Simulation summary

formula, symmetry, system, functional, remark, result
Mn2Fe2Co, "C2/m, no. 12", -, WC, -, electronic density of states near the Fermi level (within about 0.2 eV) 1.294 states/eV per atom; electron spin polarization in an energy window around EF 18.62 %; max. atomic spin moment ms 2.293 Bohr magnetons
WMoN2, "P3m1, no. 156", "(11-20) facet, 7.3 Å film", PET-MAD-S 1.6 (machine-learned potential), -, surface formation energy 1.45 J m⁻²
magnesium metasilicate, -, "(001)-oriented film, about 7 Å thick, with S for the outermost O", HSE06@PBE, -, computed minimum direct band gap 2.899 eV
MgZnO2, P4/mmm, -, PBE, -, VRH shear modulus G 88.17 GPa; VRH Young's modulus 223.3 GPa; mixing energy relative to MgO and ZnO in the Fm-3m structure -5.248 meV/atom; Poisson's ratio νH in the Hill approximation 0.266; polycrystalline longitudinal elastic wave velocity vl 7.371 km s⁻¹; shear sound speed (polycrystalline) 4.160 km s⁻¹
In2Ga3AlSb4As2, "Cm, no. 8", -, vdW-DF, doubtful: it includes the strain energy of another functional's geometry, mixing energy relative to In2Ga3AlAs6 and In2Ga3AlSb6 in the Cm structure 27.51 meV/atom
BiSb3Se3Te3, -, "neutral antisite Se on the Sb sublattice (next to 1 Se and 5 Te) in a sheet, 20-atom cell", PBEsol+D3(BJ), -, computed maximum bandgap in the neighbourhood of the Fermi energy 0.353 eV; computed ε(lowest unoccupied) − ε(highest occupied) 0.000 eV
beta-silicon nitride, "P63/m, no. 176", "(0001) facet, 5.9 Å film", PBE0@PBE, -, ionization potential (IP) 7.43 eV
thallium(I) oxide, "R-3m, no. 166", "2D form, 1 layer", optB86b-vdW, -, CBM depth below vacuum 3.95 eV